[rev-vdW-DF2//r2SCAN+rVV10] initially bare Rh(100), after adsorbing 13.9 F per nm², 1.15 nm² cell (remark: r2SCAN+rVV10 missed its lab check on level shifts): work function = 7.51 eV, change in work function from the unmodified surface = 2.14 eV